First-principles data

Q: What does PET-OMat-S (machine-learned potential) give for molybdenum-site niobium (Nb_Mo) in hexagonal MoS4Ta [P-6m2] (-1.2% biaxial strain in the (0001) plane, 1/4 doping) (remark: doubtful: it includes the strain energy of another functional's geometry)?
A: The energy of substitution is -0.38 eV.